Calculations on H_i in a-Ga-Zn-O (Ga:Zn = 1:2) (N = 156 atoms, sample 1) with HSE06 (relaxed in HSE06) + transition-state theory with r²SCAN prefactors (remark: a learned potential made the glass; the activation energy is too high, to judge by measurements) yield a log10 of the defect's diffusivity in cm²/s (charge +1, at 100 °C) of -17.3, a log10 of the defect's diffusivity in cm²/s (charge +1, at 200 °C) of -13.9, a log10 of the defect's diffusivity in cm²/s (charge +1, at 300 °C) of -11.8 and a log10 of the defect's diffusivity in cm²/s (charge +1, at 400 °C) of -10.3. With DD-PBE0 + transition-state theory with r²SCAN prefactors, we obtain for H interstitial in amorphous In-Ga-Zn-O (In:Ga:Zn = 1:3:2) (N = 168 atoms, sample 1) (remark: a learned potential made the glass; the activation energy is too high, to judge by measurements) a log10 of the defect's diffusivity in cm²/s (at 100 °C, Fermi level at the conduction band minimum, with trapping at charge -1) of -21.9 and a log10 of the defect's diffusivity in cm²/s (at 200 °C, Fermi level at the conduction band minimum, with trapping at charge -1) of -17.5.